Simulation summary

Calculations on a substitutional tantalum impurity at the hafnium site in HfSSe in #156 (sublattice concentration 1/9) with PET-OMat-S+D3(BJ) (machine-learned potential) yield a ΔE_sub of 1.9 eV. With GGA-PBE, we obtain for a substitutional gold impurity at the nickel site in HfNi₂Si₂ in #139 (sublattice concentration 1/10) (remark: doubtful: it includes the strain energy of another functional's geometry) a ΔE_sub of 1.6 eV. With GGA-PBE, we obtain for Zn substituting for Ag (next to 4 Br and 2 Cl) in Ag4Br3Cl in Pm-3m (1 in 16) (remark: doubtful) a ΔE_sub of 0.2 eV. Calculations on a substitutional strontium impurity at the barium site (5-fold site) in Ba₅Al₅Pb in #187 (sublattice concentration 1/15) with GGA-PBE yield a ΔE_sub of -0.1 eV. With TPSS, we obtain for Pb substituting for In (site 6 of 6) in In6P5Sb in Pm (1 in 12) (remark: doubtful: it includes the strain energy of another functional's geometry) a ΔE_sub of 1.3 eV. Calculations on a substitutional hafnium impurity at the niobium site in NbMoCN in #156 (sublattice concentration 1/9) with MACE-MPA-0 (machine-learned potential) yield a ΔE_sub of -0.7 eV. With PET-MAD-S 1.6 (machine-learned potential), we obtain for a substitutional antimony impurity at the tin site in rock-salt tin(II) selenide (sublattice concentration 1/16) a ΔE_sub of 0.6 eV. Calculations on Se substituting for P in GaInP2 in C2/m (1 in 18) with r²SCAN (remark: doubtful: it includes the strain energy of another functional's geometry) yield a ΔE_sub of -1.2 eV. With GGA-PBE, we obtain for a substitutional aluminum impurity at the cadmium site (site 2 of 3) in Cd₅ZnSe₆ in #146 (sublattice concentration 1/10) (remark: doubtful: it includes the strain energy of another functional's geometry) a ΔE_sub of 0.4 eV. Calculations on a substitutional zinc impurity at the silicon site (site 1 of 2) in TiNiSi₂ in #25 (sublattice concentration 1/16) with PET-MAD-S 1.6 (machine-learned potential) yield a ΔE_sub of 0.1 eV. Calculations on Ca substituting for Na (11-fold site) in hexagonal Na3Sb in P63/mmc (1 in 18) with LAK (remark: doubtful: it includes the strain energy of another functional's geometry) yield a ΔE_sub of 0.5 eV. Calculations on a substitutional beryllium impurity at the gallium site in zinc-blende gallium(III) arsenide in #216 (sublattice concentration 1/27) with GGA-PBEsol (remark: doubtful: it includes the strain energy of another functional's geometry) yield a ΔE_sub of 0.7 eV. With SevenNet-l3i5 (machine-learned potential), we obtain for a substitutional barium impurity at the lanthanum site in KLaTi₂O₆ in #123 (sublattice concentration 1/4) a ΔE_sub of 3.6 eV. Calculations on Ge substituting for Si (4-fold site) in CoNiSi4 in R-3m (1 in 16) with PET-OMat-S (machine-learned potential) yield a ΔE_sub of 0.5 eV. With SevenNet-l3i5 (machine-learned potential), we obtain for a substitutional fluorine impurity at the oxygen site (site 4 of 6) in Mg₃GaAlO₆ in #160 (sublattice concentration 1/24) a ΔE_sub of 1.5 eV. With GGA-PBEsol, we obtain for a substitutional aluminum impurity at the iron site in FeNiAs₄ in #166 (sublattice concentration 1/4) a ΔE_sub of 0.3 eV. With GGA-PBEsol, we obtain for a substitutional indium impurity at the lithium site in Li₂Sn₅ in #127 (sublattice concentration 1/8) (remark: doubtful) a ΔE_sub of 1.2 eV. With PET-OMat-S (machine-learned potential), we obtain for a substitutional phosphorus impurity at the sulfur site in silver copper sulfide in #62 (sublattice concentration 1/8) a ΔE_sub of 0.5 eV. With GGA-PBE, we obtain for a substitutional antimony impurity at the tin site (site 3 of 4) in SnSi₂ in #8 (sublattice concentration 1/12) (remark: doubtful: it includes the strain energy of another functional's geometry) a ΔE_sub of 0.4 eV. With r²SCAN, we obtain for a substitutional hafnium impurity at the zirconium site in AlB2-type zirconium diboride (sublattice concentration 1/8) a ΔE_sub of 0.0 eV. With PET-OMat-S+D3(BJ) (machine-learned potential), we obtain for a substitutional indium impurity at the magnesium site in antifluorite magnesium germanide in #225 (sublattice concentration 1/16) a ΔE_sub of 0.9 eV. Calculations on Zr substituting for Y in LaYO3 in P3m1 (1 in 6) with GGA-PBEsol yield a ΔE_sub of 2.2 eV. With PET-OMat-S (machine-learned potential), we obtain for a substitutional manganese impurity at the titanium site (next to 4 Mo and 6 Si) in NbMoTi₂Si₄ in #25 (sublattice concentration 1/8) a ΔE_sub of 0.7 eV. With r²SCAN, we obtain for a substitutional lead impurity at the aluminum site in AlBN₂ in #115 (sublattice concentration 1/8) (remark: doubtful) a ΔE_sub of 9.2 eV. Calculations on a substitutional gallium impurity at the scandium site in YSc₂InN₄ in #139 (sublattice concentration 1/8) with GGA-PBE yield a ΔE_sub of 4.1 eV. With GGA-PBEsol, we obtain for a substitutional molybdenum impurity at the iron site in L21 MnFe₂Al (sublattice concentration 1/16) (remark: not the ground state) a ΔE_sub of 1.3 eV. With GGA-PBEsol, we obtain for In substituting for Al (site 1 of 5) in Al5PAs4 in R3m (1 in 15) a ΔE_sub of 0.6 eV. Calculations on a substitutional selenium impurity at the tellurium site in zinc-blende cadmium telluride in #216 (sublattice concentration 1/16) with PET-OMat-S (machine-learned potential) yield a ΔE_sub of -0.3 eV. With PET-MAD-S 1.6+D3(BJ) (machine-learned potential), we obtain for a substitutional tin impurity at the indium site in indium(III) arsenide in #205 (sublattice concentration 1/16) a ΔE_sub of 0.4 eV. With DFT-LDA, we obtain for P substituting for Si (site 5 of 5) in Sn2GeSi5 in R3m (1 in 20) a ΔE_sub of 0.3 eV. Calculations on a substitutional tin impurity at the copper site in L12 AlCu₃ in #221 (sublattice concentration 1/24) with GGA-PBEsol (remark: doubtful: it includes the strain energy of another functional's geometry) yield a ΔE_sub of 1.1 eV. With GGA-PBEsol, we obtain for Al substituting for Fe (site 1 of 3) in Fe3O4 in F-43m (1 in 12) a ΔE_sub of -4.6 eV.